First-principles data

PBEsol predicts that the orthorhombic Al4TaTi(010) surface in Cmcm (12.2 Å film) has an E_vac − EF of 4.20 eV.
HSE06 predicts that a (11-20) thin film of GaPt2Mg4Ge (about 11 Å thick (on the ordered crystal's own axes), with Hg for the outermost Mg) has an E_vac − EF of 4.50 eV.
PBEsol predicts that the trigonal Al2C(11-20) surface in P-3m1 (4.6 Å film) has an E_vac − EF of 4.88 eV.
r2SCAN+SOC gives the rhombohedral RhHf3S6(11-20) surface in R-3 (6.1 Å film) an E_vac − EF of 4.85 eV.
BEEF-vdW gives a (110) thin film of Al2CuAg3 (about 9 Å thick (on the ordered crystal's own axes), with Au for the outermost Ag) an E_vac − EF of 4.66 eV.
HSE06 predicts that the rhombohedral Ge3C(11-20) surface in R-3m (7.3 Å film) has an E_vac − EF of 4.52 eV.
MS-B86bl gives the tetragonal Al3AgMn2(101) surface in P4/mmm (10.7 Å film) an E_vac − EF of 4.11 eV.
PBEsol gives the tetragonal Ni2HfSi2(100) surface in P4/nmm (3.7 Å film) an E_vac − EF of 4.49 eV.
r2SCAN predicts that a (100) thin film of Ga2HfY2 (about 14 Å thick (on the ordered crystal's own axes), with Al for the outermost Ga) has an E_vac − EF of 3.42 eV.
AM05 gives the tetragonal Pt5MoV4(101) surface in P4/mmm (10.6 Å film) an E_vac − EF of 4.25 eV.
PBEsol predicts that an ultrathin sheet of VHfS2Se2 has an E_vac − EF of 5.49 eV.
WC gives the (11-20) surface of Ba2PtAl in R3m (8.9 Å film) an E_vac − EF of 1.92 eV.
r2SCAN gives the orthorhombic AgIrGe2(100) surface in Pmn2_1 (3.7 Å film) an E_vac − EF of 4.99 eV.
LDA gives the orthorhombic copper germanium selenide(010) surface (5.8 Å film) an E_vac − EF of 5.11 eV.
MS1 predicts that the cubic Zn3Mo(111) surface in Pm-3m (8.8 Å film) has an E_vac − EF of 4.44 eV.
r2SCAN gives a (0001) thin film of ZrSc3 (about 8 Å thick, with Hf for the outermost Sc) an E_vac − EF of 4.30 eV.
vdW-DF3-opt2 predicts that the hexagonal CoW(10-10) surface in P6_3/mmc (12.4 Å film) has an E_vac − EF of 5.03 eV.
PBEsol predicts that the cubic PtMn3(111) surface in Pm-3m (4.1 Å film) has an E_vac − EF of 5.29 eV.
PBEsol gives the rhombohedral ZnCu6(10-11) surface in R-3 (8.5 Å film) an E_vac − EF of 4.37 eV.
PBEsol predicts that a (110) thin film of AlZnAuSc (about 9 Å thick) has an E_vac − EF of 4.23 eV.
LDA gives the monoclinic Zn3Ni2Hf2(100) surface in C2/m (12.3 Å film) an E_vac − EF of 3.72 eV.
HSE06 gives the (100) surface of Pd8InAl2 in C2/m (6.4 Å film) an E_vac − EF of 4.61 eV.
HSE06 predicts that the orthorhombic AlScGe(100) surface in Cmcm (7.9 Å film) has an E_vac − EF of 3.82 eV.
r2SCAN predicts that the trigonal AlGa2Ni2(11-20) surface in P-3m1 (8.0 Å film) has an E_vac − EF of 4.80 eV.
r2SCAN gives the orthorhombic AlCr(010) surface in Pnma (4.1 Å film) (remark: doubtful) an E_vac − EF of 4.63 eV.
BEEF-vdW gives the (10-10) surface of La3RhNi2Sn3 in P-62m (19.2 Å film) an E_vac − EF of 2.94 eV.
LDA predicts that the (001) surface of Ta3Au2 in I4/mmm (22.8 Å film) has an E_vac − EF of 5.22 eV.
HSE06 gives a (11-20) thin film of vanadium monoxide (about 9 Å thick, with S for the outermost O) an E_vac − EF of 4.13 eV.
r2SCAN predicts that the tetragonal Ga3NbTi4(101) surface in I4/mcm (11.2 Å film) has an E_vac − EF of 3.96 eV.
PBEsol predicts that the tetragonal ZrY2As3(110) surface in I4/mmm (8.4 Å film) has an E_vac − EF of 3.63 eV.
BEEF-vdW predicts that the rhombohedral NbZrHf2N3(11-20) surface in R3m (4.8 Å film) has an E_vac − EF of 3.60 eV.
r2SCAN gives a (100) film of Fe2Pd8Ag (about 13 Å thick (on the ordered crystal's own axes), with Mn for the outermost Fe) an E_vac − EF of 4.25 eV.